With DFT-r2SCAN, we obtain for titanium disilicide (TiSi2) (Cmcm, no. 63) (C49 (a < c < b), (010)/[001] shear system, other stresses relaxed) a shortest Ti–Si bond length at peak stress among bonds present in the unstrained crystal of 2.5 Å, a length of the longest original Ti–Si bond at the stress maximum of 3.11 Å, a minimum Si–Si distance at maximum stress among atoms that are neighbors in the unstrained crystal of 2.29 Å and a length of the longest original Si–Si bond at the stress maximum of 2.56 Å.